crystal	space group	case	method	remark	result
alpha-Al2O3	R-3c	Mg on Al's site next to N on O's site, charge +3, C1 symmetry, local vibrational mode: the highest of 2	r2SCAN meta-GGA	-	fraction of the mode's kinetic energy localized on the defect's N atom 0.63; fractional contribution to the kinetic energy of the mode from one oxygen atom located 1.36 Å from the defect nitrogen 0.21; fractional contribution to the kinetic energy of the mode from one oxygen atom located 1.37 Å from the defect nitrogen 0.14; vibration angle of the defect's N atom with respect to the c-axis 6 °
Q³ α-cristobalite SiO2(101) surface (4.9 SiOH nm⁻²)	-	band of the C-C stretch of CH3 bonded to C (mixed with the rock of CH3 bonded to C; the higher in wavenumber of 2 such; 3 modes per cell) at the reacting site after the step O-H* + Hf(OiPr)4 → O-Hf(OiPr)3* + iPrOH, A_cell = 1.6 nm²	rev-vdW-DF2	the product may have lower forms	mean internuclear distance r of the bonds taking part in the stretch 1.524 Å
a-In-Ga-O (cation ratio In:Ga = 1:1)	-	O atom (bonded to 1 In and 2 Ga; 2.84 Å from the defect) at an O vacancy holding one H (charge -1; as H on metal; the missing O was bonded to 3 In and 1 Ga; nearest metals Ga at 1.7 Å, In at 2.0 Å, In at 2.4 Å, In at 2.7 Å and In at 2.9 Å)	LAK on r2SCAN geometries	such values missed their lab check; a learned potential made the glass; the structure isn't a minimum in HSE06; it may ionize in a larger cell; metals trap two of the electrons, and in HSE06 such forms are almost never as stable as charge +1	¹⁷O QCC (C_Q) 4.05 MHz
supported Al_3 cluster on Mo(110) with a half-monolayer (2×1) adlayer of O in 3-fold hollows	-	most stable structure found, including reactions with the surface	r2SCAN+rVV10	it reacts with the surface, and a lower structure may well be missing	closest Al···Al contact within the cluster 2.57 Å; shortest bond length to surface O 1.72 Å; cluster net charge from Bader analysis 4.17 e; cluster net spin magnetic moment from Hirshfeld analysis 0.0 μ_B; cluster adhesion energy referenced to the unrelaxed gas-phase cluster in its supported shape (positive means bound) 9.01 eV